Within DFT-LDA, the (20-21) face of hexagonal intermetallic TaPd3 (space group P63/mmc) is found to have a work function Φ of 5.21 eV.
tetragonal NiCu5Ge2 (nickel copper germanide) (space group P4/mmm) was studied in r2SCAN meta-GGA, where its rigidity modulus equals 54 GPa and its E equals 145 GPa.
Nb4WCN4 (space group Amm2) was studied in r2SCAN meta-GGA, where its rigidity modulus equals 239 GPa and its E equals 583 GPa.
defect chalcopyrite CdAl2Te4 (space group I-4) was studied in HSE06 hybrid DFT, where its theoretical Eg (direct) equals 2.57 eV.
CsCu2VSe4 (space group Pma2) was studied in r2SCAN meta-GGA, where its D_calc equals 4.36 g/cc and its cohesive energy Ec equals 3.75 eV/atom.
The (110) face of tetragonal Ni(BF4)F (space group I-4) was studied in r2SCAN+U+rVV10, where its surface energy equals 0.52 J/m².
Within r2SCAN meta-GGA, LiTa3N4 (space group P-3m1) is found to have a magnetization M of 0.00 Bohr magnetons per atom.
Within HSE06, of the electrons alone, at long wavelengths, monoclinic GaTaO4 (gallium tantalate) (space group C2/m) is found to have a birefringence δ of 0.065 and a refractive index of 1.935.
Within r2SCAN meta-GGA, the (101) surface of MgAlGe (space group Pnma) is found to have a work function Φ of 3.76 eV.
The (21-31) surface of ScCuGe (space group P-62m) was studied in r2SCAN meta-GGA, where its surface energy equals 1.60 J/m².
alpha-phosphorus heptasulfide (scheme: MBD, parts: molecules) was studied in HSE06 without dispersion (on r2SCAN+rVV10's structures), where its HSE06 lattice energy without dispersion correction equals -1.1 kJ/mol.
Within r2SCAN meta-GGA, MgNi8Pt19Ag8 (space group P-3m1) is found to have a ΔEf of -0.14 eV/atom.